One impact of a neutral 50 eV Ne atom on bare Si(100), with buckled dimers (p(2×2)) (incident along the normal, aimed at a point 0.1 Å from the highest Si atom, on a line that passes 0.10 Å from Si at the top and 1.82 Å from Si 1.4 Å below the top, slab at 0 K, depths below the host's highest atom, negative above it) was studied in r2SCAN molecular dynamics (remark: the pseudopotentials make the closest collision's repulsion too low; one trajectory, not a mean), where its projectile kinetic energy Ek at time 0.6 fs equals 49.95 eV, its projectile kinetic energy Ek at time 3.6 fs equals 49.68 eV, its projectile kinetic energy Ek at time 6.6 fs equals 48.29 eV, its projectile kinetic energy Ek at time 9.6 fs equals 42.33 eV, its projectile kinetic energy Ek at time 13.3 fs equals 6.00 eV and its projectile kinetic energy Ek at time 16.6 fs equals 1.05 eV.

Within r2SCAN molecular dynamics, one impact of a neutral 25 eV Cl atom on bare Cu(111) (incident along the normal, aimed at a point 0.1 Å from the highest Cu atom, on a line that passes 0.10 Å from Cu at the top and 1.36 Å from Cu 2.1 Å below the top, slab at 0 K, depths below the host's highest atom, negative above it) (remark: one trajectory, not a mean) is found to have a projectile kinetic energy Ek at time 46.8 fs of 3.12 eV, a projectile kinetic energy Ek at time 64.2 fs of 2.41 eV, a projectile kinetic energy Ek at time 82.7 fs of 1.85 eV, a projectile kinetic energy Ek at time 103.6 fs of 1.46 eV and a projectile kinetic energy Ek at time 126.9 fs of 1.21 eV.

One impact of a neutral 25 eV H atom on CH₃-functionalized amorphous SiO₂ (4.1 Si-CH₃ per nm²) (normal incidence, aimed 0.1 Å from the highest Si atom, on a line passing 1.28 Å from H 1.7 Å above the top and 1.40 Å from C 0.8 Å above the top, slab at 0 K, depth measured below the host's highest atom, negative above it) was studied in r2SCAN molecular dynamics (remark: the pseudopotentials make the closest collision's repulsion too low; one trajectory, not a mean; a learned potential made the glass), where its projectile kinetic energy Ek at time 0.1 fs equals 25.01 eV, its projectile kinetic energy Ek at time 1 fs equals 25.00 eV, its projectile kinetic energy Ek at time 2 fs equals 24.95 eV, its projectile kinetic energy Ek at time 2.9 fs equals 24.71 eV, its projectile kinetic energy Ek at time 3.8 fs equals 24.10 eV and its projectile kinetic energy Ek at time 4.7 fs equals 23.26 eV.

One impact of a neutral 35 eV Ar atom on amorphous Si₃N₄ with NH₂ and NH (rearranged configuration) (θi = 0°, aimed at a spot 0.1 Å from the highest-lying Si atom, trajectory line 0.60 Å from H lying 0.7 Å above the top and 0.66 Å from N lying at the top, T = 0 K, depth counted down from the host's highest atom, negative above it) was studied in r2SCAN molecular dynamics (remark: the total energy wasn't well conserved; one trajectory, not a mean; a learned potential made the glass), where its projectile kinetic energy Ek at time 30.4 fs equals 10.56 eV, its projectile kinetic energy Ek at time 40.7 fs equals 5.35 eV, its projectile kinetic energy Ek at time 63.2 fs equals 0.60 eV, its projectile kinetic energy Ek at time 101.8 fs equals 0.50 eV, its projectile kinetic energy Ek at time 171.1 fs equals 0.86 eV and its projectile kinetic energy Ek at time 200.7 fs equals 0.87 eV.